crystal, system, theory, remark, result
amorphous indium zinc oxide with an atomic In:Zn ratio of 1:2, metal atom (of those within 4 Å) whose 1s level changes most at interstitial H (charge +1), HSE06 on r²SCAN geometries, "such values missed their lab check, which had only other elements; a learned potential made the glass; some sites include a lasting rearrangement of the glass", size of the quadrupole coupling C_Q of ¹¹⁵In (mean over 6 sites where that is In) 217 MHz; size of the quadrupole coupling C_Q of ¹¹⁵In (lowest of 6 sites where that is In) 128 MHz; size of the quadrupole coupling C_Q of ¹¹⁵In (highest of 6 sites where that is In) 302 MHz; scatter (1σ) of the size of the quadrupole coupling C_Q of ¹¹⁵In (over 6 sites where that is In) 73 MHz
reduced-density amorphous InGaZnO4 (ρ = 5.53 g cm⁻³), metal with a share of the trapped electrons at an O vacancy holding one H (charge -1; with two electrons trapped on metals), LAK on r²SCAN geometries, "such values missed their lab check, which had only other elements; a learned potential made the glass; some sites may ionize in a larger cell; some sites aren't minima in HSE06; some sites include a lasting rearrangement of the glass; most sites are probably less stable than at charge +1", size of the quadrupole coupling C_Q of ¹¹⁵In (mean over the 3 sites where it's bonded to 4 O and 1 H) 275 MHz
amorphous indium zinc oxide with an atomic In:Zn ratio of 1:1, metal atom (of those within 4 Å) whose 1s level changes most at interstitial H (charge +1), HSE06 on r²SCAN geometries, "such values missed their lab check, which had only other elements; a learned potential made the glass; some sites include a lasting rearrangement of the glass", size of the quadrupole coupling C_Q of ¹¹⁵In (mean over 14 sites where that is In) 217 MHz; size of the quadrupole coupling C_Q of ¹¹⁵In (lowest of 14 sites where that is In) 57 MHz; size of the quadrupole coupling C_Q of ¹¹⁵In (highest of 14 sites where that is In) 341 MHz; scatter (1σ) of the size of the quadrupole coupling C_Q of ¹¹⁵In (over 14 sites where that is In) 89 MHz; size of the quadrupole coupling C_Q of ¹¹⁵In (mean over the 5 sites where it's bonded to 5 O) 258 MHz; size of the quadrupole coupling C_Q of ¹¹⁵In (mean over the 8 sites where it's bonded to 6 O) 184 MHz
amorphous indium gallium oxide with an atomic In:Ga ratio of 2:1, nearest metal to an H on metal at an O vacancy holding one H (charge -1; with two electrons trapped on metals), DFT-r2SCAN, "such values missed their lab check, which had only other elements; a learned potential made the glass; most sites may ionize in a larger cell; some sites include a lasting rearrangement of the glass; most sites are probably less stable than at charge +1", size of the quadrupole coupling C_Q of ¹¹⁵In (mean over 8 sites where that is In) 236 MHz; size of the quadrupole coupling C_Q of ¹¹⁵In (lowest of 8 sites where that is In) 77 MHz; size of the quadrupole coupling C_Q of ¹¹⁵In (highest of 8 sites where that is In) 438 MHz; scatter (1σ) of the size of the quadrupole coupling C_Q of ¹¹⁵In (over 8 sites where that is In) 102 MHz
amorphous indium gallium oxide with an atomic In:Ga ratio of 3:1, metal atom (of those within 4 Å) whose 1s level changes most at an O vacancy (charge +2), LAK on r²SCAN geometries, "such values missed their lab check, which had only other elements; a learned potential made the glass; some sites aren't minima in HSE06; some sites include a lasting rearrangement of the glass", size of the quadrupole coupling C_Q of ¹¹⁵In (mean over the 5 sites where it's bonded to 6 O) 184 MHz
amorphous In-Ga-Zn oxide (In:Ga:Zn = 4:1:1), metal with a share of the trapped electrons at an O vacancy holding one H (charge -1; with two electrons trapped on metals), LAK on r²SCAN geometries, "such values missed their lab check, which had only other elements; a learned potential made the glass; most sites may ionize in a larger cell; some sites aren't minima in HSE06; some sites include a lasting rearrangement of the glass; most sites are probably less stable than at charge +1", size of the quadrupole coupling C_Q of ¹¹⁵In (mean over the 4 sites where it's bonded to 4 O and 1 H) 195 MHz; size of the quadrupole coupling C_Q of ¹¹⁵In (mean over the 4 sites where it's bonded to 5 O) 206 MHz
amorphous indium zinc oxide with an atomic In:Zn ratio of 5:1, metal with a share of the trapped electrons at an O vacancy (charge 0), DFT-r2SCAN, "such values missed their lab check, which had only other elements; a learned potential made the glass; most sites may ionize in a larger cell; some sites aren't minima in HSE06; some sites include a lasting rearrangement of the glass", size of the quadrupole coupling C_Q of ¹¹⁵In (mean over the 7 sites where it's bonded to 5 O) 219 MHz
amorphous indium gallium zinc oxide with an atomic ratio of In:Ga:Zn = 1:4:1, nearest metal to an H on metal at interstitial H (charge -1), HSE06 on r²SCAN geometries, "such values missed their lab check, which had only other elements; a learned potential made the glass; some sites include a lasting rearrangement of the glass; most sites probably have a lower form", size of the quadrupole coupling C_Q of ¹¹⁵In (mean over 6 sites where that is In) 190 MHz; size of the quadrupole coupling C_Q of ¹¹⁵In (lowest of 6 sites where that is In) 99 MHz; size of the quadrupole coupling C_Q of ¹¹⁵In (highest of 6 sites where that is In) 295 MHz; scatter (1σ) of the size of the quadrupole coupling C_Q of ¹¹⁵In (over 6 sites where that is In) 70 MHz; size of the quadrupole coupling C_Q of ¹¹⁵In (mean over the 3 sites where it's bonded to 4 O and 1 H) 159 MHz; size of the quadrupole coupling C_Q of ¹¹⁵In (mean over the 3 sites where it's bonded to 5 O and 1 H) 221 MHz
amorphous indium zinc oxide with an atomic In:Zn ratio of 2:1, metal atom (of those within 4 Å) whose 1s level changes most at an O vacancy (charge +2), LAK on r²SCAN geometries, "such values missed their lab check, which had only other elements; a learned potential made the glass; some sites aren't minima in HSE06; some sites include a lasting rearrangement of the glass", size of the quadrupole coupling C_Q of ¹¹⁵In (mean over the 3 sites where it's bonded to 6 O) 199 MHz